First-principles data

[r2SCAN] Ge1 S1 Sb2 Te3 (R3m, no. 160), ultrathin sheet, 1 monolayer (remark: doubtful: it includes the strain energy of another functional's geometry): energy of formation = -0.12 eV/atom
[WC] CuNi2I6 (C2/m), sheet, 1 layer (remark: not the ground state; doubtful: it includes the strain energy of another functional's geometry): energy of formation = -0.29 eV/atom
[PBE] Al3 N6 Sc2 Y1 (P2/m, no. 10): energy of formation = -1.28 eV/atom
[PBE] Ge1 O8 Ru2 Ti1 (Immm, no. 71): energy of formation = -1.59 eV/atom